Simulation summary

DFT-PBEsol predicts that Al2GaP3 (I-4m2, No. 119) (under biaxial strain of +1% in the (100) plane) has an εs of 11.4.
DFT-PBE gives Hg3CuS4 (Pmm2, No. 25) (under biaxial strain of +2% in the (010) plane) a calculated energy band gap of 0.00 eV.
DFT-PBEsol predicts that CaRbI3 (Pnma, No. 62) has a conduction-band effective mass of 0.73 m_e.
EAM (force field) predicts that Al5Pt (P4/mmm, No. 123) has a volume of 15.9 A^3/atom.